DFT results

Mg4Zn3O7 [I4/mmm] by DFT-PBEsol → lowest ω_opt(Γ) (< 0 if imaginary) 91.65 1/cm, directionally averaged lattice thermal conductivity κ_L at 300 K 11.09 W/m-K, lattice thermal conductivity κ_⊥ (normal to c) at 300 K 12.65 W/m-K, lattice thermal conductivity (κ_xx + κ_yy + κ_zz)/3 at 300 K with one isotope per element 11.30 W/m-K